Calculated properties

compound, space group, system, functional, remark, result, observed
(110)-oriented Ag2 Cu1 Ge2 P6 Si3 surface, I-42m, -, DFT-r2SCAN, -, surface energy σ 1.02 J m⁻², -
(110)-oriented chalcopyrite BeSiAs₂ surface, I-42d, -, r²SCAN+rVV10, -, ionization potential 5.45 eV, -
dicobalt phosphide, Fm-3m, -, DFT-r2SCAN, -, net magnetic moment μ 0.00 μB/atom, -
CsNi2CoO6, P-31m, -, r²SCAN+U, -, ρ 4.71 g cm⁻³; decomposition energy (negative if stable) -33 meV/atom, -
lead hexafluorosilicate, C2/c, -, DD-RSH-CAM with spin-orbit coupling, -, calculated energy band gap 9.28 eV, -
WP, I41md, (116) surface, DFT-r2SCAN, -, surface energy σ 1.88 J m⁻², -
Ga1 Sb1 Te1 Zn1, R3m, -, "G₀W₀@r²SCAN, with spin-orbit coupling where it matters, at 300 K", -, G0W0 hole density-of-states effective mass 0.30 mₑ, -
CaScB3O7, P21, temperature: 300, DFT-HSE06, -, "κL along the highest-κL direction (BTE, HSE06, 300 K) 11.94 W/m·K; isotropic average of κl at 300 K in the absence of isotopic disorder (HSE06 Boltzmann transport calculation) 11.45 W/m·K; fraction of the scattering of heat-carrying phonons arising from four-phonon (4ph) processes in an HSE06 Boltzmann transport calculation at 300 K 4.4 %; phonon mean free path at 50% cumulative lattice thermal conductivity at 300 K (BTE, HSE06) 66.3 nm; a-axis lattice thermal conductivity at 300 K (BTE, HSE06) 11.87 W/m·K; κ_lat along the b axis at 300 K from the phonon Boltzmann equation in HSE06 11.47 W/m·K", -
K4 O1 Rb2, P2₁/m, -, DFT-r2SCAN, -, middle principal plasma frequency normalised by the highest 0.96; solar absorptance of a flat surface 35 %; daylight transmittance at a film thickness of 10 nm 91 %; plasmonic quality factor −ε1/ε2 at 633 nm 1.65; reflectance at 633 nm 58 %; difference in reflectivity between polarization directions at a wavelength of 633 nm 9 points, -
germania, P2/m, -, DFT-HSE06, -, heat of formation -1.66 eV per atom, "GeO2 (phase not stated): formation enthalpy = -580 kJ/mol, or -2.004 eV/atom (298 K)"
(010)-oriented Cl4 Ga3 O1 surface, P-1, -, r²SCAN+rVV10, -, ionization potential 7.29 eV, -
B1 Cl3 Mo8 S16, R32, -, r²SCAN+rVV10, -, shear modulus μ 24 GPa; elastic modulus 61 GPa, -
Cu1 Ni3 O4, I4/mmm, -, r²SCAN+U, -, shear modulus μ 92 GPa; elastic modulus 239 GPa, -
N2 Sc2 Zr1, Immm, -, "phonons alone in r²SCAN, at 300 K", -, "conduction-electron mean free path at 300 K calculated with r2SCAN plus any correction for spin-orbit interaction 5.1 nm; r2SCAN electron-phonon resistivity at 300 K, SOC-corrected where applicable 27.55 uOhm cm", -
zincblende gallium nitride, -, -, G0W0 with the Wannier-Mott model (from r²SCAN), -, lowest G₀W₀-BSE excitation energy at Q = 0 3.27 eV, -
F2 Ge1 O1, Pna2₁, -, a learned potential, -, "energy of the lowest competing structure found in a search relative to this crystal (both relaxed with a machine-learning potential, not DFT) -6 meV/atom", -
Cl6 Rb1 V1, C2/c, -, a fit to the RPA's screening (on r²SCAN's bands), -, range-separation parameter 1.22 Å⁻¹, -
Al2 As4 Ge1 Zn1, I-42m, -, DFT-r2SCAN, -, ρ 4.49 g cm⁻³; decomposition energy (negative if stable) 8 meV/atom; E_coh 3.42 eV per atom, -
hafnium molybdate, C2/m, -, vdW-DF3-opt2, -, net magnetic moment μ 0.00 μB/atom, -
O8 Sr3 Ta2, C2/c, -, Boltzmann equation in r²SCAN, -, "proportion of κL due to wave-like phonon tunnelling at 300 K (Boltzmann equation, r2SCAN) 10.12 %; κL,max/κL,min at 300 K (r2SCAN, BTE) 1.25; minimum over directions of the r2SCAN lattice thermal conductivity (LTC) at 300 K 3.60 W/m·K; ⟨Γ/ω⟩ (phonon BTE, r2SCAN, 300 K) 2.52 %; directionally averaged lattice thermal conductivity κL at 300 K from the r2SCAN phonon BTE 3.99 W/m·K", -
wilkmanite (trinickel tetraselenide), C2/m, -, r²SCAN+rVV10, -, heat of formation -0.34 eV per atom, -
cubic niobium monocarbide, -, -, DFT-PBEsol, -, ω_log 28.8 meV; clean-limit London penetration depth 35 nm; clean-limit coherence length 54 nm; Fermi-surface variation of the superconducting energy gap Δ 28 %; λ × mean-squared phonon energy 1312 meV², -
Bi1 Mg30 O32, P4/mmm, -, DFT-r2SCAN, -, heat of formation -2.83 eV per atom, -
Dy1 Hf1 I1 N2, P3m1, -, DFT-HSE06, 4f levels left out, calculated min. direct gap 3.09 eV, -